crystal	symmetry	method	result
TiTeSe₄O₁₂	P1̄, no. 2	r2SCAN	average distance between Ti and its 6 nearest neighbours 1.955 Å
ordered Hf₀.₆₂₅Ti₀.₃₇₅C	C2/m, no. 12	r2SCAN	average distance between Ti and its 6 nearest neighbours 2.296 Å; average distance between Hf and its 6 nearest neighbours 2.322 Å
HfTiSSe2Te	Pm	r²SCAN+D3(BJ)	average distance between Ti and its 6 nearest neighbours 2.621 Å
Hf₂TiSnS₆Se₂	Cm, no. 8	r²SCAN+D3(BJ)	average distance between Ti and its 6 nearest neighbours 2.484 Å; average distance between Sn and its 6 nearest neighbours 2.584 Å
ordered MgHf₀.₅Ti₁.₅O₅	Cm, no. 8	r2SCAN	average distance between Ti and its 6 nearest neighbours 1.987 Å; average distance between Hf and its 6 nearest neighbours 2.060 Å
Zr₂TiSiO₈	Pm, no. 6	HSE06	average distance between Ti and its 6 nearest neighbours 1.987 Å; average distance between Si and its 6 nearest neighbours 1.865 Å
HfTi₂Cu₄Si₄	Imm2, no. 44	r2SCAN	average distance between Ti and its 6 nearest neighbours 2.732 Å
ordered Cd₂Zr₀.₇₅Ti₀.₂₅O₄	P2, no. 3	r2SCAN	average distance between Ti and its 6 nearest neighbours 1.998 Å; average distance between Zr and its 6 nearest neighbours 2.112 Å
Mg3HfTiMnN6	C2	r2SCAN	average distance between Ti and its 6 nearest neighbours 2.094 Å; average distance between Mn and its 6 nearest neighbours 2.068 Å
lead titanate	P2₁/m, no. 11	HSE06+D3	average distance between Ti and its 6 nearest neighbours 1.990 Å
HfTi3V2Ta4C10	Pm	r2SCAN	average distance between Ti and its 6 nearest neighbours 2.189 Å; average distance between Hf and its 6 nearest neighbours 2.247 Å
ZrTiVSe₆	Cm, no. 8	r²SCAN+D3(BJ)	average distance between Ti and its 6 nearest neighbours 2.552 Å; average distance between Zr and its 6 nearest neighbours 2.658 Å